DFT results

We ran ωB97M-V//ωB97X-D3(BJ) on the gas-phase ion-pair formation e⁻ + dmae → CH2NMe2⁻ + HCHO⁺ + e⁻ (parent molecule: 2-dimethylaminoethoxyl radical) (remark: not checked against measurements) and found that its thermochemical reaction threshold ΔE(0 K) is 11.26 eV.
We ran r2SCAN on r2SCAN+rVV10 geometries on an F atom (in F2N; bonded to N; one of 2 alike) of reacted NF3 (split into CH3F2N (with CH3 from the slab, with no bond to the surface) and F (on Si)) on (101)-oriented α-cristobalite SiO2 with 4.9 × 10¹⁴ surface Si-CH3 groups/cm² (surface coverage 0.61 nm⁻²) (remark: other products may be lower) and found that its Bader charge on F in the ground state is -0.36 e, its Bader charge on F in the core-hole state, including the charge of the hole is 0.18 e and its adsorbate's uptake of Bader electrons in response to core ionisation (overstates the charge transfer) is 0.27.
We ran rev-vdW-DF2//r2SCAN+rVV10 on the reaction RuCp2 → Ru(C5H5)* + C5H5* (RuCp2 = bis(cyclopentadienyl)ruthenium) on non-crystalline Al2O3 with 7.2 surface OH groups per square nanometer (lateral cell area: 1.11 nm²) (remark: r2SCAN+rVV10 missed its lab check on barriers; a higher saddle may lie on the way; one patch of a glass that a learned potential made; the saddle covers only part of the step; the saddle may be that of another motion; the slab has a lower form) and found that its transition-state energy relative to the adsorbed state is 3.37 eV and its E_TS relative to the separated reactants is 2.59 eV.
We ran HSE06-D3//r2SCAN+rVV10 on OH adsorption on fluorinated rutile-phase TiO2(110) (5.2 F_t and 5.2 F_br per nm²) (adsorbed without dissociation, 0.87/nm²) (remark: not checked against measurements; the program warned about an electronic state; a self-trapped state could be lower; the gap nearly closes, so it's sensitive to the cell and method; depends on the slab's thickness; the surface is metastable, as it has a lower form; a bond of the surface opens) and found that its E_slab+ads − E_slab − E_ads,free is -0.33 eV.
We ran HSE06 (relaxed in HSE06) on an O vacancy in amorphous InGaZnO4 of low density (5.53 g/cm³) (168-atom sample no. 6) (remark: a learned potential made the glass; not checked against measurements) and found that its macroscopic migration barrier, highest saddle on the easiest long-range path minus deepest-site energy, q = +2 is 1.33 eV.
We ran r2SCAN+rVV10 with HSE06 band edges on Mo on the B site (MoB) in h-boron nitride (best-case growth conditions for incorporation, μ_Mo = -0.05 eV and μ_B = -1.64 eV with the elemental standard states as zero) (remark: not converged with the cell's size; an unsure finite-size correction; not checked against measurements) and found that its E_form at the VBM (q = +3) is 2.58 eV and its E_form at the VBM (q = +2) is 1.94 eV.
We ran r2SCAN+rVV10//rev-vdW-DF2 on the reaction SiH2N(C(CH3)(NCH3))(CH3)* → SiHN(C(CH3)(NCH3))(CH3)* + H* on Si-terminated CoSi2(111) (remark: not checked against measurements) and found that its energy change of the surface reaction, each species adsorbed on its own is -0.16 eV.
We ran DFT (r2SCAN) on an In atom (bonded to 6 O; 3.47 Å from the defect) at interstitial H (charge +1; as a hydroxyl; nearest metals In at 2.7 Å, In at 2.7 Å, In at 2.8 Å, In at 3.1 Å and In at 3.3 Å) in amorphous-phase In2O3 (remark: not checked against measurements; a learned potential made the glass; includes a lasting rearrangement of the glass; without the cell's charged background, about 0.2 eV higher per unit of positive charge; with the core hole its sign may differ) and found that its ΔE_B(In 1s, initial state) with respect to the pristine-film In average is 0.01 eV and its In 1s binding energy shift without final-state effects, relative to the same atom in the absence of the defect is -0.07 eV.
When the Sb-Zn pair (SbSi–ZnSi) in diamond cubic silicon (charge 0, spin 1/2, about Cs symmetry, nucleus: Zn with 3 Si at 2.32 to 2.40 Å and 1 Sb at 2.57 Å, part of the defect, 2.39 Å from the atom with the most spin) is calculated with PBEsol on HSE06 geometries (remark: probably depends on the cell's size), the quadrupole coupling constant of ⁶⁷Zn is -22.7 MHz and the N↑ − N↓ in the atom's Voronoi cell is 0.083 electrons.
When SiI4 adsorbed on bare Mo(110) (coverage 0.89 per nm², reacted: split into Si (on Mo) and 4 × I (on Mo), 4 I-Si bonds opened) is calculated with r2SCAN+rVV10, the adsorbate Bader charge (all original atoms) is -2.02 e and the adsorbate-induced work function change is -0.57 eV.
We ran DD-PBE0 on interstitial O in a non-crystalline In-Ga-Zn mixed oxide (In:Ga:Zn = 3:1:1 by moles of metal) (site relaxing to a peroxide at q = 0, with O–Zn = 1.97 Å and O–Ga = 2.04 Å on one O, O–In = 2.09 and 2.19 Å on the other) (remark: a learned potential made the glass; not checked against measurements, and a related check on crystals missed; one site in one model) and found that its charge-state transition level (−2/0) under the CBM is 0.70 eV and its charge-state transition level (−2/0) referenced to the VBM is 2.27 eV.
When the band of the bend of OH bonded to two Hf (the higher in wavenumber of 2 such; 4 modes per cell) on aminated monoclinic HfO2(001), with 3.8 bridging NH2 and 3.8 bridging OH per nm² (lateral cell size 1.1 nm²) is calculated with r2SCAN+rVV10 (remark: such values missed their lab check in r2SCAN+rVV10), the lowest harmonic normal-mode frequency within the band is 1213 cm-1 and the harmonic vibrational frequency of the band's highest mode is 1217 cm-1.